DFT results

r2SCAN+rVV10 predicts that amorphous Ga2O3-Ta2O5-HfO2 (molar ratio 30.5:25.8:43.8) (remark: a learned potential made the glass) has an electronic dielectric constant of 3.98 and a static dielectric constant of 16.3. r2SCAN+rVV10 gives amorphous HfO2-Sc2O3-TiO2 (molar ratio 75:8.7:16.3) (remark: a learned potential made the glass; this method failed its lab check; its conductivities tend to be low) a Allen-Feldman thermal conductivity (100 K) of 0.405 W/(m K), a Allen-Feldman thermal conductivity (150 K) of 0.575 W/(m K), a Allen-Feldman thermal conductivity (200 K) of 0.707 W/(m K), a Allen-Feldman thermal conductivity (250 K) of 0.803 W/(m K), a Allen-Feldman thermal conductivity (400 K) of 0.959 W/(m K) and a Allen-Feldman thermal conductivity (500 K) of 1.01 W/(m K). r2SCAN+rVV10 predicts that amorphous Te79Se16Ge5 (remark: a learned potential made the glass; this method failed its lab check; its conductivities tend to be low) has a Allen-Feldman thermal conductivity (100 K) of 0.128 W/(m K), a Allen-Feldman thermal conductivity (150 K) of 0.132 W/(m K), a Allen-Feldman thermal conductivity (200 K) of 0.133 W/(m K), a Allen-Feldman thermal conductivity (250 K) of 0.134 W/(m K), a Allen-Feldman thermal conductivity (400 K) of 0.135 W/(m K) and a Allen-Feldman thermal conductivity (500 K) of 0.135 W/(m K). r2SCAN+rVV10 predicts that amorphous SiO2-Al2O3-B2O3 (molar ratio 59.2:26.8:14.1) (remark: a learned potential made the glass) has a density of 2.361 g/cm³, a Young's modulus of 77.311 GPa, a mean coordination of the cations of 3.947, a mean bond length of 1.650 Å and a formation energy of -2.933 eV/atom. DFT (r2SCAN) gives amorphous As45Se34Ge21 (remark: a learned potential made the glass) a static dielectric constant of 13.140. DFT (r2SCAN) predicts that amorphous In2O3-ZnO-SnO2 (29.9 mol% In2O3 and 23.4 mol% SnO2, balance ZnO) (remark: a learned potential made the glass) has a static dielectric constant of 14.880. hybrid DFT (HSE06) gives an Ag-for-Hf substitution in amorphous Hf33.33O66.67 (averaged over sites) (remark: this method failed its lab check; a learned potential made the glass) a transition level above valence band (0/-1) of 1.27 eV, a transition level below conduction band (0/-1) of 4.35 eV, a transition level above valence band (-1/-2) of 1.76 eV, a transition level below conduction band (-1/-2) of 3.85 eV, a transition level above valence band (-2/-3) of 2.38 eV and a transition level below conduction band (-2/-3) of 3.24 eV. r2SCAN+rVV10 predicts that amorphous Al60Hf28Si12 oxynitride with 30% N (remark: a learned potential made the glass) has a Cahill-Pohl minimum thermal conductivity at 300 K of 1.2 W/(m K), a Cahill-Pohl minimum thermal conductivity at high temperature of 1.4 W/(m K), a longitudinal speed of sound of 6.37 km/s and a transverse speed of sound of 3.45 km/s. r2SCAN+rVV10 predicts that amorphous Sb54Si14Se32 (remark: a learned potential made the glass) has a density of 5.036 g/cm³, a Young's modulus of 24.247 GPa, a mean coordination of 2.883, a mean bond length of 2.660 Å and a formation energy of -0.082 eV/atom. r2SCAN+rVV10 predicts that amorphous Ta71Al18Ba11 oxide (remark: a learned potential made the glass) has a mean Born charge (Al) of 3.17 e, a mean Born charge (Ba) of 2.90 e, a mean Born charge (O) of -2.32 e and a mean Born charge (Ta) of 5.78 e. DFT (r2SCAN) predicts that amorphous Ta78Ni22 (remark: a learned potential made the glass; some cells are partly ordered) has a harmonic heat capacity (100 K) of 0.117 J/(g K), a harmonic heat capacity (150 K) of 0.139 J/(g K), a harmonic heat capacity (200 K) of 0.148 J/(g K), a harmonic heat capacity (250 K) of 0.153 J/(g K), a harmonic heat capacity (300 K) of 0.155 J/(g K) and a harmonic heat capacity (400 K) of 0.158 J/(g K). DFT (r2SCAN) gives amorphous Hf0.56Ba0.44O0.9N0.44 (remark: a learned potential made the glass) a static dielectric constant of 16.784.